Simulation summary

| Formula | System | Functional | Remark | Core-level N 1s binding-energy shift (relative to N bonded to 3 C in gaseous NMe3) [eV] |
|---|---|---|---|---|
| am-SiO2 with a surface OH concentration of 4.1 per nm² | N atom (in C3H10N, which has no bond to the surface; bonded to H and 3 C; donating an H bond to O) of reacted NMe3 (turned into C3H10N (with H from the slab, with no bond to the surface)), at a coverage of 0.69/nm² | HSE06 ΔSCF on r²SCAN+rVV10 geometries | not checked against measurements; one small patch, and a learned potential made the glass; the surface is metastable, as it has a lower form; other products may be lower | 2.73 |